Calculated properties

Within r2SCAN+SOC, B substituting for Si (site 10 of 10) in Sn2Si5 (space group P1) (1 in 20) (remark: doubtful: it includes the strain energy of another functional's geometry) is found to have a substitution energy of 0.63 eV. A substitutional Fe impurity at the vanadium site in Zr2VCN2 (space group P3m1) (1 in 4) was studied in DFT-PBEsol, where its substitution energy equals 2.19 eV. Within r2SCAN+SOC, Au substituting for Pd in PdPtNi2Ge2 (space group P4mm) (1 in 4) is found to have a substitution energy of 1.46 eV. A substitutional As impurity at the Sn site in Ta3Sn (space group Pm-3n) (1 in 8) was studied in MACE-MPA-0 (machine-learned potential), where its substitution energy equals -0.18 eV. Within DFT-PBEsol, a substitutional Au impurity at the Ag site in Zr2Ag (space group I4/mmm) (1 in 9) is found to have a substitution energy of -0.98 eV. A substitutional Sn impurity at the Bi site (site 2 of 2) in GeBi4Se7 (space group P-3m1) (1 in 12) was studied in N12 (remark: doubtful: it includes the strain energy of another functional's geometry), where its substitution energy equals 0.34 eV. A substitutional Mo impurity at the Zr site (3-fold site) in Zr3GeN2 (space group P6_3/mmc) (1 in 18) was studied in DFT-PBEsol, where its substitution energy equals 2.05 eV. A substitutional Li impurity at the Co site in Co3Si (space group P6_3/mmc) (1 in 18) was studied in DFT-r2SCAN, where its substitution energy equals 0.20 eV.